Calculated properties

crystal, symmetry, case, functional, remark, theoretical bandgap [eV], experiment
Sr2Ag2MgO2Se2, I4/mmm, -, hybrid DFT (HSE06), -, 1.93, -
orthorhombic Lu4S3O4, Amm2, at the lattice parameters of Y4S3O4, hybrid DFT (HSE06), -, 2.90, -
Ti3Pt2Ga, P4/mmm, -, DFT (r2SCAN), -, 0.00, -
Y2AlN3, Immm, -, DFT (r2SCAN), -, 1.06, -
tetragonal B3As2Sb, I-4m2, "(001)-plane biaxial strain: +2%, cell clamped out of plane", DD-RSH-CAM, -, 1.33, -
Ag2CoSnS4, I-42m, -1.6% biaxial strain in the (100) plane, vdW-DF, doubtful: the gap is so narrow that the bands may be crossed or inverted, 0.03, -
Rb2NaInI4, P2/m, -, hybrid DFT (HSE06), -, 3.47, -
trigonal ordered SnS0.5SeTe0.5, P3m1, -, rMS-RPBEl, -, 0.00, -
InGa3P3As, R3m, -1% biaxial strain in the (0001) plane, GW (G₀W₀@HSE06), -, 1.47, -
orthorhombic CaMg2CdO4, Cmmm, -, DD-r²SCANH, -, 5.17, -
orthorhombic SrSnO3, Cmcm, -1.6% strain applied along the [100] axis, HISS, -, 5.25, "unstrained SrSnO3 (perovskite, Pnma): optical gap = 4.06 eV"
orthorhombic Sc4InAlN6, Amm2, -, DSH, -, 1.94, -
AgCu2Sn2, P-6m2, -, rVV10, -, 0.00, -
HfMoSn2S8, C2/m, at 1 GPa, HSE03, -, 0.00, -
MnSe, Cmc21, -, r²SCANh, -, 3.26, "MnSe (NaCl type, Fm-3m): band gap = 2.5 eV"
rhombohedral PbSn4Te5, R-3m, -, HSE12s, -, 0.35, -